Calculated properties

Crystal & System & Functional & Vacuum work function [eV] \\
\hline
Mg-Sc-Au-In compound MgSc2Au4In & (11-20)-cut slab, approximately 12 Å thick, {110} in cubic notation, with gallium replacing the outermost indium & r2SCAN & 3.98 \\